{"formula": "bare a-InGaZnO4", "case": "surface Ga atom (bonded to 4 O, and to O of the adsorbate; 1.9 Å below the adsorbate-free surface's top heavy atom) beside intact adsorbed Si(OEt)4, adsorbed at an areal density of 0.86/nm²", "xc": "r2SCAN ΔSCF on r2SCAN+rVV10 geometries", "remark": "its lab check passed, but had no case like this; one small patch, and a learned potential made the glass; at best metastable, as a reacted form is lower", "Ga 2p3/2 binding energy shift relative to the substrate peak [eV]": 0.27, "initial-state Ga 2p3/2 chemical shift referenced to the substrate signal [eV]": 0.03, "final-state term of ΔEB(Ga 2p3/2) relative to the substrate peak [eV]": 0.24}